Calculated properties

In the lab, SiC (3C, F-43m) at ambient pressure shows a smallest direct gap of 6.0 eV (298 K). According to GLLB-SC, orthorhombic silicon carbide (space group Pnnm, orthorhombic) (P = 9 GPa) has a calculated min. direct gap of 2.233 eV.
At the HSE06 level, tetragonal RbMgBi (space group P4/nmm, tetragonal) (-2.25% biaxial strain parallel to (110), zero out-of-plane strain) shows a calculated min. direct gap of 1.069 eV, an E(ε) − E(0) of 5.848 meV per atom and a mean in-plane stress (negative in compression) of -1.239 GPa.